First-principles data

Q: What does OFR2 give for InSb4Te7 (P-3m1) (remark: doubtful: it includes the strain energy of another functional's geometry)?
A: The formation energy is -0.16 eV/atom.

Task: estimate the PET-MAD-S 1.6 (machine-learned potential) result for Ga4In4Se7Te (P3m1) (remark: doubtful: it includes the strain energy of another functional's geometry).
Answer: formation energy -0.63 eV/atom

Q: What does PET-OMAD-S (machine-learned potential) give for Al4Ga2AsSb5 (P3m1)?
A: The formation energy is -0.15 eV/atom.

Task: estimate the LAK result for Mo2ZnMgAs4 (P-3m1) (remark: doubtful: it includes the strain energy of another functional's geometry).
Answer: formation energy -0.19 eV/atom

Q: What does HSE06 give for SnGeTe4 (P-42c) (remark: doubtful: it includes the strain energy of another functional's geometry)?
A: The formation energy is -0.07 eV/atom.

Q: What does PBEsol give for Ti2Mn2VFeAl2 (P-4m2) (remark: doubtful)?
A: The formation energy is -0.27 eV/atom.

Task: estimate the r2SCAN result for Ca2MnZnO2SeS (P3m1).
Answer: formation energy -2.09 eV/atom

Q: What does LDA give for Nb4HfSe7Te3 (P3m1) (remark: doubtful: it includes the strain energy of another functional's geometry)?
A: The formation energy is -0.80 eV/atom.

Q: What does rSCAN give for NiPt5P (P4/mmm) (remark: doubtful: it includes the strain energy of another functional's geometry)?
A: The formation energy is -0.23 eV/atom.

Q: What does PET-OMat-S (machine-learned potential) give for Zn2MgCa3N2P2 (Pm)?
A: The formation energy is -0.78 eV/atom.

Task: estimate the PBEsol result for Ta2Li2SeO3 (P3m1).
Answer: formation energy -1.92 eV/atom

Task: estimate the r2SCAN result for CuRuSc2 (Fm-3m).
Answer: formation energy -0.49 eV/atom